Calculated properties

* α-cristobalite SiO2(101) surface with 4.9 single silanol groups per nm², surface O atom (bonded to Si, and to Mo of the adsorbate; 0.3 Å below the adsorbate-free surface's top heavy atom) beside the adsorbed product of the step O-MoCl4* + iPrOH → O-MoCl3(OiPr)* + HCl (earlier: MoCl5 binds at O-H and loses Cl as HCl), at a coverage of 0.61/nm²: r2SCAN+rVV10 (remark: the product may have lower forms) bond length O-Si 1.65 Å, bond length O-Mo (to the adsorbate) 1.88 Å